Calculated properties

With HSE06 on r2SCAN geometries, we obtain for an In atom (bonded to 5 O; to 6 O without the defect; 2.92 Å from the defect) at interstitial H (charge -1; as H on metal; nearest metals Zn at 1.6 Å, Zn at 1.7 Å, In at 2.9 Å, In at 3.1 Å and Zn at 3.3 Å) in amorphous mixed oxide of indium, gallium and zinc in the atomic proportions 2:1:3 (remark: such values missed their lab check, which had only other elements; a learned potential made the glass; usually not the lowest form at this charge; the sign means little, as η is near 1) a C_Q(¹¹⁵In) of -161 MHz.
Calculations on P on Si's site next to interstitial H in β-Si3N4 (P63/m) (net spin 0 μB at charge +2 and 1 μB at charge +1, in a metastable form at charge +1) with HSE06 (remark: one charge is never the lowest (negative U); the pair isn't bound at some charges; from an extrapolated curve; such values missed their lab check) yield a Franck–Condon relaxation energy in charge state +1 after a vertical transition from charge state +2 of 1.07 eV and a Huang–Rhys factor S for relaxation in charge state +1 from the geometry of charge state +2 of 19.
With rev-vdW-DF2//r2SCAN+rVV10, we obtain for the etch step ClF3(g) → Cl (on 3 W) + F (on 1 W) + 2 F (each on 2 W) (ClF3 breaking its Cl-F bond) on bare W(110) surface (1.13 nm² cell) (remark: not checked against measurements) an energy of reaction, separated reactants to product of -11.96 eV.
Calculations on a C atom (in C2H6N; bonded to 3 H and N; one of 2 alike) of the adsorbed product of the step HfCp(NMe2)3 → Hf(C5H5)(NMe2)2* + NMe2* on clean Si(100)-p(2×2) with buckled dimers (coverage 0.85 per nm²) with HSE06 ΔSCF on r2SCAN+rVV10 geometries (remark: its lab check passed, but had no case like this; the product may have lower forms) yield a C 1s core-level binding energy (CLBE, from the surface's pre-adsorption vacuum level, aligned to one measured peak) of 290.43 eV.